{"compound": "rhombohedral CdZnTi2O6", "space_group": "R3", "system": "+0.5% biaxial strain in the (0001) plane", "method": "GGA-PBEsol", "electron effective mass m* [mₑ]": 2.84}
{"compound": "trigonal Ge3N4", "space_group": "P31c", "system": "-0.8% biaxial strain in the (0001) plane", "method": "GGA-PBEsol", "electron effective mass m* [mₑ]": 0.25}
{"compound": "defect chalcopyrite ZnIn2Te4", "system": "at 3 GPa", "method": "r²SCAN", "electron effective mass m* [mₑ]": 0.36}
{"compound": "trigonal MgCd2Zn3Se6", "space_group": "P31m", "system": "-1.2% uniaxial strain along [1-100]", "method": "DFT-LDA", "electron effective mass m* [mₑ]": 0.09}
{"compound": "tetragonal SnMgS2", "space_group": "P4mm", "method": "rev-vdW-DF2", "electron effective mass m* [mₑ]": 0.35}
{"compound": "monoclinic Sn3GeSi2N8", "space_group": "Pm", "method": "GGA-PBE", "electron effective mass m* [mₑ]": 0.23}
{"compound": "trigonal Hf2GeO6", "space_group": "P-3m1", "method": "GGA-PBE", "electron effective mass m* [mₑ]": 0.89}
{"compound": "orthorhombic Pb2HfTiO6", "space_group": "Imm2", "method": "mBJ", "electron effective mass m* [mₑ]": 1.21}
{"compound": "cubic GaAl3N4", "space_group": "P-43m", "method": "AM05", "electron effective mass m* [mₑ]": 0.43}
{"compound": "SnGe3Se4", "space_group": "Pm", "system": "-3.6% uniaxial strain along [010]", "method": "DFT-LDA", "remark": "doubtful: the result may have an error that comes from the set-up or the analysis", "electron effective mass m* [mₑ]": 0.46}
{"compound": "orthorhombic GeSnO3", "space_group": "Amm2", "method": "GGA-PBE", "electron effective mass m* [mₑ]": 0.36}
{"compound": "rhombohedral GaAlSe3", "space_group": "R32", "method": "r²SCAN", "electron effective mass m* [mₑ]": 0.05}
{"compound": "cubic Cs2InBiF6", "space_group": "Fm-3m", "method": "GGA-PBEsol", "electron effective mass m* [mₑ]": 0.40}
{"compound": "AlB3N4", "space_group": "P-4m2", "system": "-3% biaxial strain in the (110) plane", "method": "SCAN", "electron effective mass m* [mₑ]": 0.38}
{"compound": "rhombohedral Na2Ta2O3S3", "space_group": "R3", "method": "r²SCAN", "remark": "doubtful", "electron effective mass m* [mₑ]": 0.82}
{"compound": "8H-ZnS", "experimental value": "ZnS (phase not stated): electron mass = 0.28 m_e (at Γ)", "method": "DFT-LDA", "electron effective mass m* [mₑ]": 0.16}
{"compound": "monoclinic BiGaS3", "space_group": "P2_1/m", "method": "GGA-PBEsol", "electron effective mass m* [mₑ]": 0.40}
{"compound": "orthorhombic SnGeO4", "space_group": "Pmmm", "method": "rSCAN", "electron effective mass m* [mₑ]": 0.19}
{"compound": "scheelite ThGeO4", "method": "r²SCAN", "electron effective mass m* [mₑ]": 0.67}
{"compound": "BaSr2Zr3O9", "space_group": "P4/mmm", "method": "mBJ", "electron effective mass m* [mₑ]": 0.60}
{"compound": "rhombohedral Li16Ta2N8O", "space_group": "R-3", "system": "+1.5% biaxial strain in the (0001) plane, other dimensions held", "method": "GGA-PBE", "electron effective mass m* [mₑ]": 0.81}
{"compound": "orthorhombic LaLuAl2O6", "space_group": "Imm2", "system": "-0.5% biaxial strain in the (100) plane", "method": "GGA-PBEsol", "electron effective mass m* [mₑ]": 0.83}
{"compound": "YAl2Cu3O6", "space_group": "C2/m", "method": "GGA-PBEsol", "electron effective mass m* [mₑ]": 0.65}
{"compound": "orthorhombic perovskite SrZrO3", "space_group": "Pnma", "system": "-3% uniaxial strain along [010]", "method": "r²SCAN", "electron effective mass m* [mₑ]": 0.68}